Simulation summary

r²SCAN run on Sc8GeAs3Se4 (space group R-3m) finished: mean Bader basin volume (Sc) = 11.3 Å³, mean Bader basin volume (Ge) = 30.0 Å³, mean Bader basin volume (As) = 29.9 Å³, mean Bader basin volume (Se) = 29.8 Å³
HSE run on LaYbS3 (space group Pnma) finished: sizes of the largest moments within atomic spheres (Yb) = 0.97 μB